Computed values

We ran PBE on tetragonal Ba2TiO4 (barium orthotitanate) (space group I4/mmm) and found that its ρ_calc is 5.807 g cm⁻³, its average nearest-neighbor distance is 2.234 Å, its unit-cell parameter a is 4.049 Å, its lattice parameter c is 13.48 Å and its average distance from the Ti site to its 6 nearest neighbors is 2.014 Å. Experiment gives Ba2TiO4 (P21/c) a density of 5.3 g/cm³ (pycnometric).
We ran rVV10 on monoclinic NiCl2 (nickel chloride) (space group C2/m) (remark: not the ground state) and found that its ρ_calc is 3.571 g cm⁻³, its average nearest-neighbor distance is 2.420 Å, its unit-cell parameter a is 6.068 Å, its length of lattice vector b is 3.504 Å, its lattice parameter c is 6.017 Å and its conventional-cell β is 109.6 degrees. Experiment gives NiCl2 (R-3m) a density of 3.6 g/cm³.